DFT (r2SCAN) predicts that Nb3Se2 (No. 139) has a ΔE_f of -0.7 eV/atom.
r2SCAN+rVV10 predicts that Ni3InN (Pm-3m) has a ΔE_f of -0.2 eV/atom.
DFT (r2SCAN) predicts that andalusite-type Al2GeO5 has a ΔE_f of -2.7 eV/atom.
DFT (r2SCAN) gives YCoGe2 (Cmcm) a ΔE_f of -0.6 eV/atom.
DFT (PBEsol) predicts that Er2Rh3Si (No. 166) has a ΔE_f of -1.0 eV/atom.
DFT (r2SCAN) gives CaLa2S4 (calcium lanthanum sulphide) (No. 122) a ΔE_f of -2.5 eV/atom.
DFT (r2SCAN) predicts that HoNiSn (No. 62) has a ΔE_f of -0.7 eV/atom.
r2SCAN+rVV10 gives VTe2 (P-6m2) a ΔE_f of -0.4 eV/atom.
DFT (r2SCAN) predicts that Ag3Al5 (No. 160) has a ΔE_f of 0.0 eV/atom.
DFT (r2SCAN) predicts that La3Pt4 (R-3) has a ΔE_f of -1.2 eV/atom.
r2SCAN+rVV10 predicts that Y4N3 (No. 166) has a ΔE_f of -1.7 eV/atom.
r2SCAN+rVV10 predicts that Hf3SiC (No. 63) has a ΔE_f of -0.9 eV/atom.
r2SCAN+rVV10 gives ZrCo3Si2 (No. 12) a ΔE_f of -0.6 eV/atom.
PBE0 gives zircon-type tantalum orthoborate a ΔE_f of -2.8 eV/atom.
hybrid DFT (HSE06) gives Cu2HgSiS4 (No. 31) a ΔE_f of -0.5 eV/atom.
DFT (r2SCAN) predicts that NaTmGeO4 (No. 62) has a ΔE_f of -2.7 eV/atom.
DFT (r2SCAN) predicts that Sc2Os12P7 (No. 174) has a ΔE_f of -0.4 eV/atom.
revTPSS gives Cs12K3Au4 (No. 229) a ΔE_f of 0.0 eV/atom.
DFT (r2SCAN) predicts that AgAsO2 (Pna21) has a ΔE_f of -0.9 eV/atom.
hybrid DFT (HSE06) gives CaTi4O9 (No. 85) a ΔE_f of -3.1 eV/atom.
DFT (r2SCAN) gives SnIrO4 (No. 65) a ΔE_f of -1.3 eV/atom.
DFT (r2SCAN) predicts that quadruple perovskite LaMn3Cr4O12 has a ΔE_f of -2.5 eV/atom.
DFT (r2SCAN) predicts that kravtsovite (PdAg2S) has a ΔE_f of -0.2 eV/atom.
r2SCAN+rVV10 gives Hf2TiO6 (No. 60) a ΔE_f of -3.7 eV/atom.
DFT (r2SCAN) gives Ba2NbO4 (No. 139) a ΔE_f of -3.0 eV/atom.
DFT (r2SCAN) predicts that SrRhP (No. 198) has a ΔE_f of -1.2 eV/atom.
DFT (r2SCAN) gives Sc2AsS (No. 141) a ΔE_f of -1.9 eV/atom.
rev-vdW-DF2 predicts that Hf3Te2 (No. 139) has a ΔE_f of -0.6 eV/atom.
hybrid DFT (HSE06) gives KTP-type CsTiO(AsO4) a ΔE_f of -2.2 eV/atom.
hybrid DFT (HSE06) predicts that half-Heusler LiAlSi has a ΔE_f of -0.3 eV/atom.
r2SCAN+rVV10 predicts that Nd5Th3P8 (No. 166) has a ΔE_f of -1.8 eV/atom.
DFT (r2SCAN) gives ZnHfN2 (No. 156) a ΔE_f of -1.2 eV/atom.